DFT results

## MgSc2CSn [P4/mmm]
SevenNet-0 (machine-learned potential) results
compression modulus: 96 GPa